crystal & system & theory & shortest Co–Si bond length between adsorbate and surface [Å] & shortest bond between an Co atom of the adsorbate and an Co atom of the surface [Å] & shortest C–Co bond length between adsorbate and surface [Å] & shortest O–Co bond length between adsorbate and surface [Å] & maximum C-C bond length within the adsorbate [Å] & longest intra-adsorbate Co-O bond length [Å] \\
\hline
Co(acac)2 adsorbed on Si-terminated CoSi2(111) precovered with 6.1 Co per nm² & 1.49 nm² cell, acac: acetylacetonate & rev-vdW-DF2 & 2.52 & 2.63 & 2.08 & 1.95 & 1.51 & 1.91 \\